Simulation summary

Crystal, Space group, Method, Theoretical E_gap [eV]
C8H10INO, P-1, DD-r2SCANH, 4.5
PbZrN2, R-3m, r2SCAN+SOC, 0.2